Computed values

Formula; Space group; Case; Theory; Remark; Result; lab value
Y₅Co₅Ga; #63; -; PBE; -; E_f -0.30 eV per atom; -
CaCd₂ZnO₄; #156; -; MACE-MPA-0 (machine-learned potential); without LO-TO splitting; highest phonon wavenumber at q = 0 (without LO–TO splitting) 499 cm-1; -
V₂WMoS₈; #25; -0.75% biaxial strain in the (010) plane; LDA; -; theoretical VBM–CBM gap 0.00 eV; -
GaB₃N₄; #12; -; r²SCAN+D3(BJ); -; cell volume per atom 10.0 Å^3/atom; -
moschelite (HgI); #139; -0.75% uniaxial strain along [100]; LDA; doubtful; reciprocal of the direction-averaged inverse hole effective mass 0.354 m₀; -
Fe₆PdNi; #123; -4.5% biaxial strain in the (001) plane, other dimensions held; PBEsol; doubtful; "DOS near E_F (about ±0.2 eV) 1.116 states/eV per atom; electron spin polarization in an energy window around E_F -33.04 %; E(ε) − E(0) 68.81 meV/atom"; -
B₃NP₂; #156; -0.75% uniaxial strain along [11-20]; PBE; -; "unit-cell edge length a 3.017 angstrom; unit-cell parameter c 15.03 angstrom; density 3.053 g/cm³; average nearest-neighbor distance 1.775 angstrom; minimum first-shell distance around P 1.875 angstrom; maximum distance from P to its first-shell neighbors 1.977 angstrom"; -
K₂MoCl₆; #225; +2.25% biaxial strain in the (111) plane; SCAN; -; magnetization M 0.22 μB/atom; -
tetrataenite (NiFe); -; +1.6% uniaxial strain along [001]; SevenNet-0 (machine-learned potential); -; lowest optical-branch frequency at the BZ center (negative for an imaginary mode) 167.3 cm-1; -
VO₂; #136; on the lattice of NbO2; r²SCAN; -; magnetization M 0.33 μB/atom; -
ScIn₃O₆; #8; -; PBE; -; "density 6.009 g/cm³; average nearest-neighbor distance 2.093 angstrom; unit-cell edge length a 12.26 angstrom; unit-cell edge length b 3.307 angstrom; unit-cell parameter c 6.893 angstrom; ∠(a, c) of the conventional cell 106.2 °"; -
ordered Hf₀.₇₅Zr₀.₂₅O₂; #111; -; r²SCAN; -; "unit-cell edge length a 5.067 angstrom; unit-cell parameter c 5.209 angstrom; density 9.370 g/cm³; average nearest-neighbor distance 2.059 angstrom"; -
In₂PN; #115; -; HSE06; -; theoretical VBM–CBM gap 0.00 eV; -
InGaMgO₄; #160; -; LDA; -; cell volume per atom 11.5 Å^3/atom; -
TiNbO₄; #109; -; PBE; -; magnetization M 0.11 μB/atom; -
Li4ZrTiSi2O10; P4mm; +1.2% biaxial strain in the (001) plane; PBEsol; -; cell volume per atom 10.6 Å^3/atom; -
Co2RuSi6; P-3m1; -; PBEsol; -; cell volume per atom 13.3 Å^3/atom; -
Hg4GaVO8; F222; -; PET-OMAD-S+D3(BJ) (machine-learned potential); -; bulk modulus B 76 GPa; -
ZnHfO₃; #161; -; SCAN; doubtful: it includes the strain energy of another functional's geometry; E_f -2.95 eV per atom; -
MoAg; Cmmm; +0.75% shear strain between [010] and [100]; PET-MAD-S 1.6 (machine-learned potential); -; "E(ε) − E(0) 0.268 meV/atom; shearing stress 0.657 GPa"; -
Pt; #225; -; LDA; -; stiffness matrix element C44 80.47 GPa; C44 76.5 GPa (single crystal, 300 K)
CuGaAsF; #24; -; PBE; -; cell volume per atom 21.5 Å^3/atom; -
Zr₄Nb₂CN₅; #6; +2% biaxial strain in the (100) plane, other dimensions held; PBEsol; -; "DOS near E_F (about ±0.4 eV) 0.357 states/eV per atom; E(ε) − E(0) 18.10 meV/atom; direction-averaged in-plane stress σ_ip (positive for tension) 12.24 GPa"; -
CaCdCl₄; #12; -; r²SCAN; doubtful: it includes the strain energy of another functional's geometry; E_f -2.01 eV per atom; -
ordered Ge₀.₇₅Si₀.₂₅; #160; -2% biaxial strain in the (10-10) plane; Tersoff (force field); -; "E(ε) − E(0) 10.21 meV/atom; direction-averaged in-plane stress σ_ip (positive for tension) -3.862 GPa"; -
YGa2Al3N6; P3m1; -; PBEsol; -; "density 4.587 g/cm³; average nearest-neighbor distance 1.938 angstrom; unit-cell edge length a 3.226 angstrom; unit-cell parameter c 15.80 angstrom; average distance from the Y site to its 4 nearest neighbors 2.161 angstrom"; -
Mg₃Hf₂O₇; #36; +4.5% biaxial strain in the (001) plane; PBE0@PBE; -; theoretical VBM–CBM gap 6.09 eV; -
RuOS; #31; -1.6% biaxial strain in the (001) plane; PBEsol; -; cell volume per atom 11.7 Å^3/atom; -
Li₁₂Sc₄SO₁₁; #38; -; PET-OMat-S (machine-learned potential); -; lowest optical-branch frequency at the BZ center (negative for an imaginary mode) -130.8 cm-1; -
SnCO4; P21; -; PBEsol; -; "density 4.734 g/cm³; average nearest-neighbor distance 1.587 angstrom; unit-cell edge length a 4.932 angstrom; unit-cell edge length b 4.047 angstrom; unit-cell parameter c 6.844 angstrom; ∠(a, c) of the conventional cell 90.69 °"; -
Nb2SeTe3; -; sheet; LDA; -; theoretical VBM–CBM gap 0.00 eV; -
CuAlPBr; -; nanosheet, -1% biaxial strain in its plane; LDA; doubtful; DOS near E_F (about ±0.2 eV) 0.575 states/eV per atom; -